DFT results

Q: What does DD-PBE0 on HSE06 geometries give for Mn incorporated on the Zr sublattice (MnZr) in m-zirconia (charge -2, spin 5/2, about C1 symmetry, nucleus: Mn with 7 O at 2.09 to 2.45 Å, part of the defect and with the most spin) (remark: not checked against measurements)?
A: The nuclear quadrupole coupling constant of ⁵⁵Mn is 17.3 MHz.

Q: What does PBEsol on HSE06 geometries give for F on N's site next to Mn on Ga's site in wurtzite GaN (P63mc) (charge +2, spin 2, about Cs symmetry, nucleus: Mn with 3 N at 1.90 to 1.92 Å and 1 F at 2.29 Å, part of the defect and with the most spin) (remark: not checked against measurements)?
A: The nuclear quadrupole coupling constant of ⁵⁵Mn is -79.5 MHz.